DFT results

compound; symmetry; case; theory; result
MgZnAl4O8; F-43m; +3.6% biaxial strain in the (001) plane, other dimensions held; GGA-PBEsol; "energy difference ΔE with respect to the unstrained lattice 30.92 meV/atom; mean in-plane normal stress in the tension-positive convention 13.45 GPa"
Re3Ir; I4/mmm; +2% biaxial strain in the (001) plane; MACE-MPA-0 (machine-learned potential); "energy difference ΔE with respect to the unstrained lattice 20.92 meV/atom; mean in-plane normal stress in the tension-positive convention 10.98 GPa"
PdCoGeSi; Pm; -; r²SCAN; ΔHf -0.36 eV per atom
CaSnF₆; R3̄; -; GGA-PBE; computed band gap Eg 5.39 eV
In₂PSb; P3m1; -; GGA-PBEsol; "elastic stiffness coefficient c44 21.12 GPa; VRH Poisson's ratio 0.302; empirical Vickers hardness estimate 3.543 GPa; aggregate compressional wave velocity VP 3.943 km s⁻¹; aggregate shear-wave velocity VS 2.100 km s⁻¹; ΘD (elastic) 225.2 K"
sodium hexafluorogallate; Fm3̄m; -; GW (G0W0@PBEsol); computed band gap Eg 9.74 eV
Si4Ge3C; P-43m; +1% uniaxial strain along [111]; GFN1-xTB (tight binding); computed band gap Eg 0.00 eV
PtNiGeSi; Pm; -; LDA; DOS within ~0.2 eV of EF 0.322 states/eV per atom
Hf5VCN5; P3m1; at 8 GPa; GGA-PBE; cell volume per atom 11.1 Å³ per atom
Al₂PSb; P4̄m2; -1.2% uniaxial strain along [100]; HSE; computed band gap Eg 1.14 eV
SnGe3Si2N8; Pm; -; PET-MAD-S 1.6 (machine-learned potential); cell volume per atom 12.3 Å³ per atom
ZrHfN₂; P4/mmm; -; LDA; "DOS within ~0.2 eV of EF 0.293 states/eV per atom; Fermi-surface average of vF 10.62 10⁵ m/s"